Simulation summary

Calculations on orthorhombic Mn3 Ni4 Pt4 (Immm, #71) (-0.75% biaxial strain in the (001) plane) with GGA-PBEsol (remark: not the ground state) yield a cell length a of 2.674 angstrom, a b of 3.504 angstrom, a lattice parameter c of 29.58 angstrom, a crystallographic density Dx of 14.14 g/cm^3, an average nearest-neighbor distance of 2.545 angstrom and a shortest Mn–neighbor distance in the first coordination shell of 2.516 angstrom.